Calculated properties

According to PBE0-D3(BJ)//ωB97X-D3(BJ), the gas-phase dissociative electron attachment e⁻ + MoCl3Br2 → MoCl2Br2 + Cl⁻ (remark: not checked against measurements) has a thermochemical threshold Eth(0 K) of -1.67 eV.
According to PBE0-D3(BJ)//ωB97X-D3(BJ), the gas-phase ion-pair formation e⁻ + SnMe3(NHMe) → SnMe3⁻ + NHMe⁺ (rearranged) + e⁻ (remark: not checked against measurements) has a thermochemical threshold Eth(0 K) of 7.45 eV.
According to r2SCAN-D4//ωB97X-D3(BJ), the gas-phase dissociative electron attachment e⁻ + n-C3F7OCF=CF2 → CF2OCFCF2⁻ + C2F5 (parent molecule: perfluoro(propyl vinyl ether)) (remark: not checked against measurements) has a thermochemical threshold Eth(0 K) of 1.57 eV.
According to PBE0-D3(BJ)//ωB97X-D3(BJ), the gas-phase ion-pair formation e⁻ + AsH2(SiMe3) → AsH2⁻ + SiMe3⁺ + e⁻ (remark: not checked against measurements) has a thermochemical threshold Eth(0 K) of 7.98 eV.
According to PBE0-D3(BJ)//ωB97X-D3(BJ), the gas-phase dissociative ionization e⁻ + EtNH2 → CH2NH2⁺ + CH3 + 2 e⁻ (parent molecule: ethylamine) has a thermochemical threshold Eth(0 K) of 9.76 eV.
According to B2GP-PLYP-D3(BJ)//ωB97X-D3(BJ), the gas-phase dissociative ionization e⁻ + Zr(MeCp)2Me → Zr(MeCp)2 + CH3⁺ + 2 e⁻ (remark: not checked against measurements) has a thermochemical threshold Eth(0 K) of 12.78 eV.
According to r2SCAN-D4//ωB97X-D3(BJ), the gas-phase dissociative electron attachment e⁻ + SnMe(NMe2)3 → Sn(NMe2)3⁻ + CH3 (remark: not checked against measurements) has a thermochemical threshold Eth(0 K) of 0.12 eV.
According to ωB97M-V//ωB97X-D3(BJ), the gas-phase electron-impact dissociative ionization Mn(O₂CH)₂ + e⁻ → O₂CH⁺ (rearranged) + Mn(O₂CH) + 2e⁻ (remark: not checked against measurements) has a thermochemical threshold Eth(0 K) of 12.48 eV.
According to r2SCAN-D4//ωB97X-D3(BJ), the gas-phase DI channel e⁻ + SiF₃(OSiH₃) → 2e⁻ + SiF₂(OSiH₃)⁺ + F (remark: not checked against measurements) has a thermochemical threshold Eth(0 K) of 14.90 eV.
According to PBE0-D3(BJ)//ωB97X-D3(BJ), the gas-phase dissociative ionization e⁻ + B(tBu)Cl2 → B(tBu)Cl⁺ + Cl + 2 e⁻ (remark: not checked against measurements) has a thermochemical threshold Eth(0 K) of 11.58 eV.
At the r2SCAN-D4//ωB97X-D3(BJ) level, the gas-phase dissociative electron attachment e⁻ + SiCl2(NHtBu) → SiCl(NHtBu) + Cl⁻ (remark: not checked against measurements) shows a thermochemical threshold Eth(0 K) of -0.60 eV.
At the ωB97M-V//ωB97X-D3(BJ) level, the gas-phase dissociative electron attachment e⁻ + FeCp(CO)2 → Fe(CO)2 + Cp⁻ (remark: not checked against measurements) shows a thermochemical threshold Eth(0 K) of 2.05 eV.
At the B2GP-PLYP-D3(BJ)//ωB97X-D3(BJ) level, the gas-phase dissociative ionization e⁻ + CoCl2(NCMe) → CoCl2 + MeCN⁺ + 2 e⁻ (NCMe: acetonitrile) (remark: not checked against measurements) shows a thermochemical threshold Eth(0 K) of 12.98 eV.
According to ωB97M-V//ωB97X-D3(BJ), the gas-phase ion-pair formation e⁻ + MoMeCl3 → MoMeCl2⁺ + Cl⁻ + e⁻ (remark: not checked against measurements) has a thermochemical threshold Eth(0 K) of 8.56 eV.
At the r2SCAN-D4//ωB97X-D3(BJ) level, the gas-phase dissociative ionization e⁻ + AlMe(OAc) → AlMe⁺ + OAc + 2 e⁻ (remark: not checked against measurements) shows a thermochemical threshold Eth(0 K) of 11.75 eV.
At the ωB97M-V//ωB97X-D3(BJ) level, the gas-phase dissociative ionization e⁻ + SeH(OiPr) → SeH + OiPr⁺ (rearranged) + 2 e⁻ (remark: not checked against measurements) shows a thermochemical threshold Eth(0 K) of 7.71 eV.